DFT results

Calculations on Zr₂Au₄Mg₃ (C2/m) (same cell size and shape as Zr₂Au₄Zn₃) with r2SCAN meta-GGA yield a mean distance to the nearest neighbour of 2.698 Å and a mean distance from the Mg site to its first shell of neighbours of 2.978 Å.

Calculations on lead telluride (P6₃mc) (same cell size and shape as HgTe) with DFT (PBEsol) yield a mean distance to the nearest neighbour of 2.814 Å and a mean distance from the Pb site to its 4 nearest neighbours of 2.823 Å.